{"formula": "amorphous In-Ga oxide (In:Ga = 3:1)", "case": "In atom (bonded to 5 O and 1 H; to 5 O without the defect; 2.09 Å from the defect) at an O vacancy with one H 2.6 Å away (charge -1; as H on metal; the missing O was bonded to 3 In; the metals nearest to the vacant site are In at 1.6 Å, In at 2.2 Å, In at 2.5 Å, In at 2.8 Å and Ga at 3.0 Å)", "xc": "HSE06 on r2SCAN geometries", "remark": "such values missed their lab check, which had only other elements; a learned potential made the glass; it may ionize in a larger cell; metals trap two of the electrons, and in HSE06 such forms are almost never as stable as charge +1", "¹¹⁵In nuclear quadrupole coupling constant (C_Q) [MHz]": 213}
{"formula": "amorphous In-Ga-Zn oxide (In:Ga:Zn = 1:3:2)", "case": "In atom (bonded to 5 O at 2.05 to 2.24 Å), defect-free, quenched sample 8", "xc": "LAK on r2SCAN geometries", "remark": "such values missed their lab check, which had only other elements; a learned potential made the glass; the sign means little, as η is near 1", "¹¹⁵In nuclear quadrupole coupling constant (C_Q) [MHz]": 223}
{"formula": "amorphous In-Ga-Zn-O (In:Ga:Zn = 5:1:6)", "case": "In atom (bonded to 6 O; 3.31 Å from the defect) at an O vacancy with one H 2.6 Å away (charge -1; as H on metal; the missing O was bonded to 2 In and 2 Zn; the metals nearest to the vacant site are In at 1.6 Å, In at 1.9 Å, Zn at 2.6 Å, Zn at 2.7 Å and Zn at 2.9 Å)", "xc": "HSE06 on r2SCAN geometries", "remark": "such values missed their lab check, which had only other elements; a learned potential made the glass; it may ionize in a larger cell; metals trap two of the electrons, and in HSE06 such forms are almost never as stable as charge +1; the sign means little, as η is near 1", "¹¹⁵In nuclear quadrupole coupling constant (C_Q) [MHz]": -130}
{"formula": "amorphous In-Ga-Zn-O (In:Ga:Zn = 2:3:1)", "case": "In atom (bonded to 6 O and 1 H; to 6 O without the defect; 2.32 Å from the defect) at interstitial H (charge -1; as H on metal; nearest metals Zn at 1.7 Å, Ga at 2.0 Å, In at 2.2 Å, In at 2.3 Å and Zn at 2.9 Å)", "xc": "HSE06 on r2SCAN geometries", "remark": "such values missed their lab check, which had only other elements; a learned potential made the glass; usually not the lowest form at this charge", "¹¹⁵In nuclear quadrupole coupling constant (C_Q) [MHz]": -286}
{"formula": "amorphous In-Ga-Zn oxide (In:Ga:Zn = 2:1:2)", "case": "In atom (with a share of the trapped electrons; neighbours O at 2.10, 2.15, 2.32 and 2.49 Å; nearest metal Zn at 2.54 Å; 1.97 Å from the defect) at an O vacancy with one H 2.2 Å away (charge -1; as H on metal; the missing O was bonded to 2 In and 1 Zn; the metals nearest to the vacant site are Zn at 1.7 Å, In at 2.0 Å, In at 2.4 Å, Zn at 2.9 Å and Ga at 3.5 Å)", "xc": "HSE06 on r2SCAN geometries", "remark": "such values missed their lab check, which had only other elements; a learned potential made the glass; metals trap two of the electrons, and in HSE06 such forms are almost never as stable as charge +1", "¹¹⁵In nuclear quadrupole coupling constant (C_Q) [MHz]": -476, "electric field gradient asymmetry parameter": 0.43}
{"formula": "amorphous In-Ga-Zn-O (In:Ga:Zn = 1:4:1)", "case": "In atom (bonded to 6 O; 3.57 Å from the defect) at an O vacancy holding one H (charge -1; as H on metal; the missing O was bonded to 2 Ga; nearest metals Ga at 1.9 Å, Ga at 2.3 Å, Zn at 2.6 Å, Ga at 2.9 Å and Zn at 3.0 Å)", "xc": "r²SCAN", "remark": "such values missed their lab check, which had only other elements; a learned potential made the glass; metals trap two of the electrons, and in HSE06 such forms are almost never as stable as charge +1; the sign means little, as η is near 1", "¹¹⁵In nuclear quadrupole coupling constant (C_Q) [MHz]": 104, "electric field gradient asymmetry parameter": 0.96}
{"formula": "amorphous oxide of In and Ga in the atomic ratio 1:2", "case": "In atom (bonded to 6 O at 2.09 to 2.37 Å), quenched structure 4, no defects", "xc": "r2SCAN with semicore states", "remark": "such values missed their lab check, which had only other elements; a learned potential made the glass", "¹¹⁵In nuclear quadrupole coupling constant (C_Q) [MHz]": -321}
{"formula": "low-density non-crystalline InGaZnO4 (mass density 5.24 g/cm³)", "case": "In atom (bonded to 5 O; 3.42 Å from the defect) at interstitial H (charge +1; as a hydroxyl; nearest metals Zn at 2.5 Å, Zn at 2.6 Å, Ga at 3.3 Å, Zn at 3.4 Å and In at 3.4 Å)", "xc": "HSE06 on r2SCAN geometries", "remark": "such values missed their lab check, which had only other elements; a learned potential made the glass; includes a lasting rearrangement of the glass", "¹¹⁵In nuclear quadrupole coupling constant (C_Q) [MHz]": 223}